Within r2SCAN+rVV10, CdGa2Se3S (space group P1) is found to have a density-of-states mass of conduction electrons of 0.19 m_e, a 300 K effective density of conduction-band states N_C of 2.1e+18 per cm³, an energy separation between the two lowest conduction bands of 1.25 eV, a hole mass of 0.98 m_e, a hole DOS effective mass of 2.1 m_e and a valence band effective density of states N_v at room temperature of 7.8e+19 per cm³.